r²SCAN + Landauer transport run on P at the Σ5 (001) twist grain boundary in bcc Mo, substituting for Mo, 1.01 solute atoms per nm² (remark: this method missed its lab check on pure metals' clean boundaries; may not be converged) finished: increase in resistance-area product over the clean boundary = 0.010 fΩ m², RA product = 1.13 fΩ m², mean reflection coefficient for electrons = 58.3 %, G/A (Landauer) = 0.5160 ×10¹⁵ S/m²